Simulation summary

* SrCo2N2 (I4/mcm), neutral strontium vacancy defect, 30-atom supercell: DFT-r2SCAN mean outward shift of the defect site's first shell of neighbours 0.024 Å, largest shift of a host atom 0.047 Å
* ordered Sc2Ga2.5Al0.5 (P4/m), neutral aluminum-on-gallium antisite (9-fold site), 30-atom supercell: DFT-r2SCAN mean outward shift of the defect site's first shell of neighbours 0.013 Å, largest shift of a host atom 0.028 Å
* ordered InP0.625As0.375 (P3m1), neutral indium vacancy defect (site 6 of 8), 48-atom supercell: DFT-r2SCAN mean outward shift of the defect site's first shell of neighbours -0.163 Å, largest shift of a host atom 0.392 Å
* Ca2NiAgC (P4/mmm), neutral silver vacancy defect, 30-atom supercell: DFT-r2SCAN mean outward shift of the defect site's first shell of neighbours -0.009 Å, largest shift of a host atom 0.042 Å
* HfAg3S4 (P-43m), neutral S vacancy, 32-atom cell: DFT-r2SCAN mean outward shift of the defect site's first shell of neighbours 0.384 Å, largest shift of a host atom 0.580 Å
* Y3Sn7 (Cmmm), neutral tin vacancy defect (site 2 of 4), 30-atom supercell: DFT-r2SCAN mean outward shift of the defect site's first shell of neighbours -0.057 Å, largest shift of a host atom 0.304 Å
* BiSb2Te4 (R-3m), neutral antimony-on-tellurium antisite (3-fold site), 28-atom supercell: r2SCAN+D3(BJ) mean outward shift of the defect site's first shell of neighbours -0.126 Å, largest shift of a host atom 0.134 Å
* TiVGe (I4/mmm), neutral Ti-on-Ge antisite, 30-atom cell: DFT-r2SCAN mean outward shift of the defect site's first shell of neighbours 0.053 Å, largest shift of a host atom 0.090 Å
* Ra2CuPoO6 (Fm-3m), neutral polonium-on-copper antisite, 40-atom supercell: DFT-r2SCAN (remark: doubtful: the result may have an error that comes from the set-up or the analysis) mean outward shift of the defect site's first shell of neighbours 0.020 Å
* ordered In0.625Ga0.375As0.625Sb0.375 (Cm), neutral arsenic-on-antimony antisite (site 1 of 3), 48-atom supercell: DFT-r2SCAN mean outward shift of the defect site's first shell of neighbours -0.149 Å, largest shift of a host atom 0.155 Å
* Nb5Cr4Al (P4/mmm), neutral aluminum-on-niobium antisite (8-fold site), 40-atom supercell: DFT-r2SCAN mean outward shift of the defect site's first shell of neighbours 0.018 Å, largest shift of a host atom 0.075 Å
* Pb8S3SeTe4 (R-3m), neutral Pb vacancy (next to 3 S and 3 Te), 32-atom cell: DFT-r2SCAN mean outward shift of the defect site's first shell of neighbours 0.140 Å, largest shift of a host atom 0.318 Å
* ordered PdGa0.25Al0.75 (R3), neutral palladium vacancy defect (13-fold site), 32-atom supercell: DFT-r2SCAN mean outward shift of the defect site's first shell of neighbours -0.040 Å, largest shift of a host atom 0.131 Å
* Mg2RhAu (Fm-3m), neutral rhodium-on-gold antisite, 32-atom supercell: DFT-r2SCAN mean outward shift of the defect site's first shell of neighbours -0.068 Å, largest shift of a host atom 0.068 Å
* Sb2SSeTe (P1), neutral tellurium vacancy defect (site 1 of 3), 30-atom supercell: r2SCAN+D3(BJ) mean outward shift of the defect site's first shell of neighbours -0.205 Å, largest shift of a host atom 0.565 Å
* LaZnAsN (P63mc), neutral nitrogen-on-arsenic antisite, 32-atom supercell: DFT-r2SCAN mean outward shift of the defect site's first shell of neighbours -0.548 Å, largest shift of a host atom 0.557 Å